PET-OMat-S (machine-learned potential) predicts that Zr2TiPt3GeSi2 (Imm2) has a bulk modulus of 153 GPa.
DFT (PBEsol) predicts that trigonal In3Ga2AlAs6 (No. 156) has a bulk modulus of 61 GPa.
PET-OMAD-S (machine-learned potential) predicts that rhombohedral AlAsTe2 (No. 160) has a bulk modulus of 41 GPa.
DFT (PBEsol) gives Sr3BaS4 (Pm-3m) a bulk modulus of 51 GPa.
DFT (PBEsol) gives triclinic Ge4TeSeS4 (No. 1) a bulk modulus of 9 GPa.
DFT (PBEsol) predicts that trigonal SrLaCu2P2 (No. 164) has a bulk modulus of 89 GPa.
DFT (LDA) predicts that CaInF6 (Fm-3m) has a bulk modulus of 61 GPa.
PET-OMAD-S (machine-learned potential) predicts that cubic GaSbO4 (No. 216) has a bulk modulus of 88 GPa.
PET-OMAD-S (machine-learned potential) predicts that tetragonal InGaB2N4 (No. 121) has a bulk modulus of 232 GPa.
MACE-MPA-0+D3(BJ) (machine-learned potential) predicts that cubic GaTaO4 (No. 216) has a bulk modulus of 81 GPa.
hybrid DFT (HSE06) gives tetragonal MgIn2SnN4 (No. 121) a bulk modulus of 140 GPa.
PET-OMAD-S (machine-learned potential) predicts that cubic Co4Al5Si3 (No. 215) has a bulk modulus of 141 GPa.